Calculated properties

a learned potential, on a structure that it relaxed and DFT didn't predicts that hexagonal VW₃C₄ [P6₃/mmc, #194] (partner: Ni(001)) has a ML force field W_adh for the interface with Ni(001) (MLFF-optimised structure, not re-optimised by DFT) of 3.63 J/m2, a wetting ratio with the nickel (001) surface predicted by a machine-learning force field on a geometry optimised by that force field and not by DFT of 0.68 and an interfacial energy γ_int against Ni(001) computed and optimized with a machine learning interatomic potential without DFT optimization of 3.05 J/m2.